Computed values

[DFT-HSE06] wurtzite gallium(III) nitride [P6_3mc], Cr_Ga, charge +1, spin 1, about C3v symmetry, nucleus: Ga with 4 N at 1.93 to 2.00 Å, 3.18 Å from the atom with the most spin, mean of 3 alike (remark: the isotropic part lacks core polarization): isotropic hyperfine parameter a(⁶⁹Ga) = 26.5 MHz, ⁶⁹Ga anisotropic hyperfine parameter b (A∥ = a + 2b) = 1.81 MHz